{"compound": "In1 N4 Sc2 Y1", "space_group": "P4/mmm", "method": "r2SCAN0", "calculated band gap [eV]": 2.4}
{"compound": "Hf4 S3 Se1 Te4", "system": "free-standing 2D crystal", "method": "r2SCAN", "calculated band gap [eV]": 0.0}